| Formula | System | Functional | Remark | Result |
|---|---|---|---|---|
| bare tungsten(110) | reaction [C6H6N]* + HfCl4 → Cl* + [C6H6N]HfCl3* at a full inhibitor layer of aniline (bound by aniline → C6H6N* + ½ H2; 2.7 per nm²), supercell area 1.48 nm², p_gas = 10 Pa | transition-state theory on r2SCAN+rVV10 | not checked against measurements; from a constrained structure, not a true saddle; the product can fall back, so it assumes a further step that takes 1 s; with estimated vibrations | log10 of the net rate per site in s⁻¹, ignoring competing reactions (150 °C) 0.8; log10 of the net rate per site in s⁻¹, ignoring competing reactions (250 °C) -2.1; log10 of the net rate per site in s⁻¹, ignoring competing reactions (350 °C) -3.9 |
| TiN(111), with a full layer of O in the places of the next N, and H on one O in three | reaction Ru(C6H6)(chd) → C12H13Ru* + H* (by C-H scission; Ru(C6H6)(chd) = (benzene)(1,3-cyclohexadiene)ruthenium), 0.93 nm² cell | RPBE//r2SCAN+rVV10 | not checked against measurements; other bonds change too | reaction energy (from the separated reactants to the adsorbed products) 2.73 eV |
| Mo(110), with half a layer of O in threefold hollows (2×1) | reaction Ru(EtCp)2 → C14H17Ru* + H* (by C-H scission, on the surface's metal atoms; Ru(EtCp)2 = bis(ethylcyclopentadienyl)ruthenium), 1.12 nm² cell | optB88-vdW//r2SCAN+rVV10 | r2SCAN+rVV10 missed its lab check on barriers | activation barrier (from the adsorbed state) 0.79 eV; transition-state energy (relative to the separated reactants) -0.38 eV |
| bare ruthenium(0001) | reaction Ru(tmm)(CO)3 → C7H5O3Ru* + H* (by C-H scission; Ru(tmm)(CO)3 = tricarbonyl(trimethylenemethane)ruthenium) at a full inhibitor layer of imidazole (bound by imidazole → C3H3N2* + ½ H2; 4.4 per nm²), less one molecule per cell,, supercell area 1.57 nm², p_gas = 10 Pa | transition-state theory on r2SCAN+rVV10 | not checked against measurements; the top may be a constrained point on the way into the layer; with estimated vibrations | Arrhenius activation energy of the reaction from the adsorbed state (250 °C) 0.54 eV; log10 of the prefactor of the reaction from the adsorbed state in s⁻¹ (250 °C) 12.5; log10 of the rate constant of the reaction from the adsorbed state in s⁻¹ (250 °C) 7.3; log10 of the reverse rate constant in s⁻¹ (250 °C) 5.3; log10 of the reaction probability per collision (250 °C) -3.5 |
| bare Cu(111) | reaction HfCl4 → HfCl3* + Cl* at a full inhibitor layer of hexafluoroacetylacetone (enol) (bound by Hhfac → C5HO2F6* + ½ H2; 2.7 per nm²), 1.48 nm² cell, gas at 10 Pa | transition-state theory on r2SCAN+rVV10 | not checked against measurements; from a constrained structure, not a true saddle; the inhibitors move aside, over an unknown barrier; the top may be a constrained point on the way into the layer; with estimated vibrations | log10 of the net rate per site in s⁻¹, ignoring competing reactions (150 °C) -2.8; log10 of the net rate per site in s⁻¹, ignoring competing reactions (250 °C) -2.2; log10 of the net rate per site in s⁻¹, ignoring competing reactions (350 °C) -1.9 |
| (-111) facet of monoclinic HfO₂ bearing 2.3 terminal and 2.3 bridging hydroxyl (OH) groups per square nanometer | bis(ethylcyclopentadienyl)ruthenium adsorbed on a full inhibitor layer of aniline (bound by aniline + OH* → C6H6N* + H2O; 4.6 per nm²), less one molecule per cell,, surface cell area 1.31 nm² | ωB97M-V//r2SCAN+rVV10 | not checked against measurements | molecular adsorption energy (negative if bound) -0.95 eV |
| bare Cu(111) vs. monoclinic ZrO₂(-111) hydroxylated to 4.5 nm⁻² bridging OH | initial uptake of bis(cyclopentadienyl)dimethylhafnium with no inhibitor, at 10 Pa precursor | transition-state theory on r2SCAN+rVV10 (no better than guessing on published processes) | this method missed its lab check on sticking probabilities; first steps on ideal surfaces, not a film's selectivity; the limits are for a further step that takes 1 s or no time; this approach missed its lab check on selectivity; uptake on Cu(111) may be too high | lower limit of log10 of the uptake rate on Cu(111) over that on ZrO2 (150 °C) -6.3; lower limit of log10 of the uptake rate on Cu(111) over that on ZrO2 (250 °C) -5.6; lower limit of log10 of the uptake rate on Cu(111) over that on ZrO2 (350 °C) -4.6; upper limit of log10 of the uptake rate on Cu(111) over that on ZrO2 (150 °C) -2.3 |
| (0001) face of beta-Si₃N₄ carrying 6.0 silicon-hydrogen bonds and 6.0 NH groups per square nanometre | reaction Si-H* + HfCp(NMe2)3 → Si-NMe2* + HfH(C5H5)(NMe2)2 (HfCp(NMe2)3 = (cyclopentadienyl)tris(dimethylamido)hafnium), supercell area 1.50 nm², p_gas = 10 Pa | transition-state theory on rev-vdW-DF2//r2SCAN+rVV10 | this method missed its lab check on sticking probabilities; with estimated vibrations | log10 of the rate constant of the reaction from the adsorbed state in s⁻¹ (250 °C) -7.5 |
| pristine NiSi(010) in the Pnma setting, where b is the smallest lattice parameter | tetrakis(ethylmethylamido)hafnium adsorbed, surface cell area 2.26 nm² | r2SCAN+rVV10 | not checked against measurements; the slab has a lower form | molecular adsorption energy (negative if bound) -3.21 eV |
| amorphous Al2O3 with 7.2 F per nm² | bis(ethylbenzene)molybdenum adsorbed, 2.22 nm² cell | rev-vdW-DF2//r2SCAN+rVV10 | not checked against measurements; a structure isn't fully relaxed; one patch of a glass that a learned potential made; the slab has a lower form | molecular adsorption energy (negative if bound) -1.16 eV |
| bare CoSi2(111), ending in a Si-Co-Si trilayer | reaction [C6H5N]H* + Hf(NMe2)4 → [C6H5N]Hf(NMe2)3* + HNMe2 (Hf(NMe2)4 = tetrakis(dimethylamido)hafnium) at a full inhibitor layer of aniline (bound by aniline → C6H6N* + H*; 3.6 per nm²), 1.10 nm² cell | rev-vdW-DF2//r2SCAN+rVV10 | not checked against measurements; from a constrained structure, not a true saddle | transition-state energy (relative to the separated reactants) 4.99 eV; activation barrier (from the adsorbed state) 5.63 eV |
| hydroxylated (0001) surface of hexagonal La₂O₃ with 10.0 OH groups per nm² | reaction [C4H9S]* + HfCl4 → Cl* + [C4H9S]HfCl3 at a full inhibitor layer of butanethiol (bound by BuSH + OH* → C4H9S* + H2O; 5.8 per nm²), supercell area 1.20 nm², p_gas = 10 Pa | transition-state theory on HSE06-D3(BJ)//r2SCAN+rVV10 | not checked against measurements; a higher saddle may lie on the way; from a constrained structure, not a true saddle; other bonds change too; the slab has a lower form; the surface has many forms, and lower ones may exist; with estimated vibrations | log10 of the rate constant of the reaction from the adsorbed state in s⁻¹ (250 °C) -9.9 |
| silicon (100)-(2×1) surface in which every dimer carries one NH₂ group and one hydrogen atom (NH₂ always on the same side of the row) | reaction Si-H* + RuO4 → Si-(RuO4·H)*, surface cell area 1.18 nm² | rev-vdW-DF2//r2SCAN+rVV10 | r2SCAN+rVV10 missed its lab check on barriers; a lower path may exist; a lower, reacted state exists; an electron probably moves on adsorption | activation barrier (from the adsorbed state) 0.08 eV |
| OH-terminated wz-CoO(0001), 5.7 bridge-bonded OH per nm², a model for cobalt's native oxide | reaction O-H* + Mo(C6H6)2 → O-Mo(C6H6)(C6H6·H)*, surface cell area 1.40 nm² | r2SCAN+rVV10 | this method missed its lab check on barriers; a lower path may exist; a structure isn't fully relaxed | transition-state energy (relative to the separated reactants) 0.82 eV |
| hydroxylated wurtzite ZnO(0001), with 5.6 bridging OH per nm² | reaction Ru(dmbd)(CO)3 → RuC9H10O3* (in which the surface's O-H bond parts; Ru(dmbd)(CO)3 = tricarbonyl(2,3-dimethylbutadiene)ruthenium), 1.08 nm² cell, gas at 10 Pa | transition-state theory on rev-vdW-DF2//r2SCAN+rVV10 | this method missed its lab check on sticking probabilities; a lower, reacted state exists; the polar slab has an unscreened field | Arrhenius activation energy of the reaction from the adsorbed state (250 °C) 0.54 eV; log10 of the rate constant of the reaction from the adsorbed state in s⁻¹ (250 °C) 6.5; log10 of the reverse rate constant in s⁻¹ (250 °C) 6.0; log10 of the forward rate per site in s⁻¹, ignoring the reverse reaction (250 °C) -2.4 |
| bare Pt(111) | tricarbonyl(trimethylenemethane)ruthenium adsorbed on a full inhibitor layer of acetic acid (bound by AcOH → C2H3O2* + ½ H2; 7.2 per nm²), less one molecule per cell,, 1.67 nm² cell | rev-vdW-DF2//r2SCAN+rVV10 | not checked against measurements | molecular adsorption energy (negative if bound) -0.42 eV |